Computed values

HSE06 on r2SCAN+rVV10 geometries gives a 4-layer stack of WSi2N4 in AbBcBbA BcCaCcB CaAbAaC BcCaCcB stacking (stacking listed bottom to top, anions in uppercase) (remark: not checked against measurements) a layer-projected weight of the conduction band minimum (CBM) on layer 1 from the bottom of 0.00 %, a layer-projected weight of the conduction band minimum (CBM) on layer 2 from the bottom of 0.00 %, a layer-projected weight of the conduction band minimum (CBM) on layer 3 from the bottom of 100 % and a layer-projected weight of the conduction band minimum (CBM) on layer 4 from the bottom of 0.00 %.
r2SCAN+rVV10 predicts that a 4-layer stack of GaSe in AbbA CaaC AccA CbbC stacking (stacking listed bottom to top, anions in uppercase) (remark: not checked against measurements) has a layer-projected weight of the conduction band minimum (CBM) on layer 1 from the bottom of 19 %, a layer-projected weight of the conduction band minimum (CBM) on layer 2 from the bottom of 31 %, a layer-projected weight of the conduction band minimum (CBM) on layer 3 from the bottom of 31 % and a layer-projected weight of the conduction band minimum (CBM) on layer 4 from the bottom of 19 %.